- tetragonal Nd2Pd3Sb4 (space group No. 115): r2SCAN+rVV10 density 8.37 g/cm³, energy above competing phases 82 meV/atom, states at Fermi level 0.43 per eV per atom
- orthorhombic NbV2Mn6 (space group No. 69): r2SCAN meta-GGA bulk modulus 94 GPa